Q: What does transition-state theory on HSE06-D3(BJ)//r2SCAN+rVV10 give for the reaction O-H* + Hf(NMe2)4 → O-Hf(NMe2)3* + HNMe2 (Hf(NMe2)4 = tetrakis(dimethylamido)hafnium) at a full inhibitor layer of bis(dimethylamino)dimethylsilane (bound by SiMe2(NMe2)2 + H* → SiC4H12N* + C2H7N; 1.4 per nm²), less one molecule per cell, on Cu native-oxide surrogate, Cu2O(100) with 5.6 bridging OH per square nanometer (1.43 nm² surface unit cell, gas-phase pressure of 10 Pa) (remark: not checked against measurements; an unconfirmed saddle; with estimated vibrations)?
A: The Arrhenius activation energy of the reaction from the adsorbed state at 250 °C is 0.14 eV, the log10 of the rate constant from the adsorbed state in s⁻¹ at 250 °C is 11.7, the log10(k_−1/s⁻¹) for the reverse step at 250 °C is 5.0 and the log10 of the reaction probability at 250 °C is 0.0.

Task: estimate the HSE06 hybrid DFT result for a carbon–vacancy defect pair (CN–VN) in wurtzite AlN (space group P6_3mc, no. 186) (lowest formation energy configuration for each q) (remark: its two charges lie on unlike sites or axes; not checked against measurements).
Answer: defect level E(+2/+1) − E_v, hydrostatic strain with ΔV/V₀ = -1.5% 1.264 eV, defect level E(+2/+1) − E_v, hydrostatic strain with ΔV/V₀ = +1.5% 1.480 eV, Fermi level above E_V at which the stable charge state changes between +2 and +1, with -2% biaxial strain in the (001) plane 1.328 eV, Fermi level above E_V at which the stable charge state changes between +2 and +1, with +2% biaxial strain in the (001) plane 1.400 eV, thermodynamic transition level (+2/+1) relative to the valence band maximum, uniaxial stress along [100] giving -1% strain, energetically preferred orientation 1.375 eV and thermodynamic transition level (+2/+1) relative to the valence band maximum, uniaxial stress along [100] giving +1% strain, energetically preferred orientation 1.381 eV

Q: What does HSE06 hybrid DFT give for antisite arsenic on the gallium sublattice (AsGa) in zinc-blende GaAs (lowest formation energy configuration for each q)?
A: The V_rel (q = +2, E_F = VBM) is 6.7 Å3, the relaxation volume of the defect with charge +2, electron chemical potential at the CBM is 44.2 Å3, the dE_f/dε_∥ ((001) biaxial strain, tension positive, charge state +2, E_F = E_VBM) is -35 meV/% and the dE_f/dε (uniaxial stress ∥ [110], tensile ε > 0, q = +2, E_F = E_VBM) is -17 meV/%.

Task: estimate the r2SCAN+rVV10 result for Ti_Zn at the 180° domain wall parallel to (21-30) in hexagonal wurtzite ZnO (stepped IDB* (a kink each 2½ cells), propagating through movement of those kinks, net defect charge +2, one defect in each 89 Å² of wall).
Answer: minimum bond length at Ti in the minimum-energy configuration at the domain wall 1.83 Å, Q_B(Ti), lowest-energy site at the wall 2.23 e, smallest Ti bond length, lower-energy domain 1.84 Å and net Bader charge of Ti in the lower-energy domain 2.23 e

Task: estimate the r2SCAN + spin-orbit coupling + Boltzmann transport with a constant relaxation time result for platinum phosphide (Pt5P2) (space group C2/c, no. 15) (r2SCAN-optimized geometry with lattice parameters b < c < a) (remark: the same calculation in r2SCAN missed its lab check on Hall coefficients for a constant mean free path; a component's sign depends on the scattering that is assumed).
Answer: ordinary Hall coefficient R_0 in the weak-field limit at 295 K, averaged over directions (negative for electron-like carriers) 3.41 ×10⁻¹⁰ m³/C

Task: estimate the r2SCAN (VASP) result for arsenic on a silicon site at a coherent twin boundary (CTB) on (111) in Si (space group Fd-3m, no. 227) (0 charge state, dopant plus its carrier as at high doping levels, with respect to its bulk site) (remark: not checked against measurements).
Answer: relative energy of the site with local hexagonal stacking at a distance of 1.2 Å from the middle of the fault -0.017 eV, relative energy of the site with local cubic stacking at a distance of 2.0 Å from the middle of the fault -0.026 eV, relative energy of the site with local cubic stacking at a distance of 4.3 Å from the middle of the fault 0.017 eV, relative energy of the site with local cubic stacking at a distance of 5.1 Å from the middle of the fault 0.005 eV and relative energy of the site with local cubic stacking at a distance of 7.5 Å from the middle of the fault 0.003 eV

Task: estimate the r2SCAN+rVV10 result for the reaction O-H* + MoCl5 → O-MoCl4* + HCl at a full inhibitor layer of butyl(dimethylamino)dimethylsilane (bound by SiMe2(nBu)(NMe2) + H* → SiC6H15* + C2H7N; 2.1 per nm²) on amorphous SiO2 with 4.1 OH per nm² (1.45 nm² cell) (remark: not checked against measurements; from a constrained structure, not a true saddle; one patch of a glass that a learned potential made; the slab has a lower form).
Answer: energy of the transition state with respect to the separated reactants 0.50 eV, activation barrier from the adsorbed state 1.17 eV and change in transition-state energy on inhibition, inhibited minus uninhibited, most favourable site on each surface 0.91 eV

Task: estimate the rev-vdW-DF2 result for COS adsorbed on Ru(0001)-(2×2)-O with 0.25 ML O in hcp hollows (molecularly adsorbed at 0.99 per nm²) (remark: not checked against measurements; partly dissociated, with a bond stretched by over 18%; at best metastable, as a reacted form is lower in r2SCAN+rVV10).
Answer: E_ad (negative values indicate attraction to the surface) -1.68 eV

Task: estimate the ωB97X-D3(BJ) result for gaseous GeHMe2⁻ (singlet, anion of: hydridodimethylgermanium).
Answer: stockholder (Hirshfeld) charge on Ge -0.24 e, Hirshfeld atomic charge of the terminal H on the Ge centre -0.17 e and charge per CH3 ligand (Hirshfeld) -0.29 e

Q: What does CCSD(T)//ωB97X-D3(BJ) give for the gas-phase dissociative ionization e⁻ + CH2=CMeCOOMe → CH3C(CH2)CO⁺ + OCH3 + 2 e⁻ (parent molecule: methyl methacrylate)?
A: The thermochemical reaction threshold ΔE(0 K) is 10.94 eV.

Q: What does r2SCAN meta-GGA give for an N dangling bond (backed by two Si) with added H near the interface of Si2N2O on Si(001) (0.4 Å into the amorphous Si2N2O from interface 1) (remark: one site in one model; the defect moves or rebonds away from this site; a lower structure may be missing; not checked against measurements)?
A: The binding energy (positive if bound) relative to interstitial H 4.5 Å into the amorphous Si2N2O (Fermi level at mid-gap of Si) is 0.04 eV and the binding energy (positive if bound) relative to interstitial H 4.5 Å into the amorphous Si2N2O (Fermi level at the CBM of Si) is 0.41 eV.

Task: estimate the LAK on r2SCAN geometries result for an O atom (bonded to 3 In; 2.97 Å from the defect) at an O vacancy (charge +2; the missing O was bonded to 3 In and 1 Zn; nearest metals In at 2.3 Å, In at 2.3 Å, Zn at 2.6 Å, In at 2.6 Å and In at 3.7 Å) in amorphous phase of In-Ga-Zn-O with 5:1:3 cation stoichiometry (remark: such values missed their lab check; a learned potential made the glass).
Answer: ¹⁷O quadrupolar coupling constant C_Q 4.83 MHz